Simulation summary

monoclinic VMnP8 (C2) was studied in r2SCAN+rVV10, where its density equals 3.87 g/cm³, its cohesive energy equals 4.04 eV/atom and its states at Fermi level equals 0.248 per eV per atom.
Within r²SCAN, hexagonal Ta3RhC2 (P63/mmc) is found to have a density of 14.28 g/cm³, an energy above competing phases of 86 meV/atom, a cohesive energy of 8.04 eV/atom and a states at Fermi level of 0.36 per eV per atom.
tetragonal Na2PbP4O12 (P4/nbm) was studied in r²SCAN, where its density equals 3.85 g/cm³, its energy above competing phases equals 1 meV/atom and its cohesive energy equals 5.07 eV/atom.
Within r²SCAN, RbMnIO6 (P312) is found to have a density of 4.29 g/cm³, an energy above competing phases of -9 meV/atom and a cohesive energy of 3.72 eV/atom.
Within r2SCAN+rVV10, KMg2AlTe4 (I-42m) is found to have a density of 3.90 g/cm³, an energy above competing phases of 79 meV/atom and a cohesive energy of 3.20 eV/atom.
Experimentally, CaWO4 (scheelite, I41/a) has a density of 6 g/cm³ (specific gravity of mineral). Within r²SCAN, orthorhombic calcium tungsten oxide (Cmcm) is found to have a density of 4.79 g/cm³, an energy above competing phases of 77 meV/atom and a cohesive energy of 6.37 eV/atom.
Within r²SCAN, orthorhombic NaCaSb (Pnma) is found to have a density of 3.52 g/cm³, an energy above competing phases of -31 meV/atom and a cohesive energy of 2.87 eV/atom.
Within r2SCAN+U+rVV10, rhombohedral MnPoBr6 (R-3) is found to have a density of 4.57 g/cm³ and an energy above competing phases of 65 meV/atom.
Within r²SCAN, CaGdCoO4 (I4mm) is found to have a density of 6.65 g/cm³ and a cohesive energy of 5.88 eV/atom.
In the lab, Ce4B2N5 (monoclinic) shows a density of 7.03 g/cm³ (calculated from X-ray cell). monoclinic Ce4B2N5 (C2/m) was studied in PBE, where its density equals 7.29 g/cm³, its energy above competing phases equals 4 meV/atom, its cohesive energy equals 6.50 eV/atom and its states at Fermi level equals 1.00 per eV per atom.
hexagonal TaAlB4 (P6/mmm) was studied in r²SCAN, where its density equals 7.90 g/cm³, its energy above competing phases equals 46 meV/atom, its cohesive energy equals 6.43 eV/atom and its states at Fermi level equals 0.11 per eV per atom.
SrIn2S4 (Fddd) was studied in r²SCAN, where its density equals 4.02 g/cm³, its energy above competing phases equals -41 meV/atom and its cohesive energy equals 3.92 eV/atom.
Within PBE, Cr2PtGe (P4/mmm) is found to have a density of 10.72 g/cm³, an energy above competing phases of 91 meV/atom, a cohesive energy of 4.54 eV/atom and a states at Fermi level of 0.44 per eV per atom.
tetragonal Li3NiCu5Ge3 (P4/nmm) was studied in r²SCAN, where its density equals 6.99 g/cm³, its energy above competing phases equals 24 meV/atom, its cohesive energy equals 3.56 eV/atom and its states at Fermi level equals 0.28 per eV per atom.
monoclinic Tl4U3O11 (C2/m) (nonmagnetic calculation) was studied in r²SCAN, where its density equals 8.69 g/cm³ and its cohesive energy equals 5.58 eV/atom.
Within r²SCAN, CrTi2S4 (C2/m) is found to have a density of 3.85 g/cm³, an energy above competing phases of 1 meV/atom, a cohesive energy of 4.97 eV/atom and a states at Fermi level of 0.31 per eV per atom.